Simulation summary

Bi₂Ir (space group No. 12), (001) surface, 5.8 Å thick by HSE06 (remark: doubtful: the cells may differ in a second way, such as a distortion that only some of them made, so their differences needn't come from the stated change) => work function Φ 4.21 eV
Mo₅Nb (space group No. 12), (010) surface, 8.9 Å thick by PBEsol => work function Φ 4.63 eV
C₂Hf₂NZr (space group No. 164), (112̄0) surface, 6.5 Å thick by PBEsol => work function Φ 3.31 eV
MgPtIn (space group I4mm), (110) surface, 14.7 Å film by r2SCAN+SOC => work function Φ 4.26 eV
Al₄CoPt₂ (space group No. 166), (101̄1) surface, 10.7 Å thick by r2SCAN => work function Φ 4.17 eV
Ba₅Ca (space group No. 38), (010) surface, 8.5 Å thick by r2SCAN => work function Φ 2.35 eV
B₂NiRh₃ (space group No. 12), (100) surface, 5.5 Å thick by HSE06 => work function Φ 4.67 eV
MgCoAs (space group Pnma), (010) surface, 3.9 Å film by PBEsol => work function Φ 3.93 eV
Al₃CoTa₂ (space group No. 194), (101̄0) surface, 4.4 Å thick by PBEsol+SOC => work function Φ 4.13 eV
Al₂Co₃W (space group No. 123), (101) surface, 10.5 Å thick by r2SCAN (remark: doubtful) => work function Φ 4.29 eV
MnPt₂Zr (space group No. 139), (100) surface, 12.0 Å thick by LDA => work function Φ 4.42 eV
tantalum diboride (space group No. 141), (100) surface, 7.9 Å thick by r2SCAN => work function Φ 5.08 eV [expt.: TaB2 (P6/mmm): work function = 4.09 eV (298 K)]
Ca3Al2Si2 (space group Immm), (100) surface, 10.2 Å film by BLYP => work function Φ 3.04 eV
Sc3PdO, (100) film, about 9 Å thick (on the ordered crystal's own axes), with Bi for the outermost Sc by r2SCAN => work function Φ 4.12 eV
AlBIn₂Sb₄ (space group No. 8), (010) surface, 6.4 Å thick by PBEsol => work function Φ 4.79 eV
SbTi₅ (space group No. 65), (010) surface, 13.0 Å thick by r2SCAN+SOC => work function Φ 4.42 eV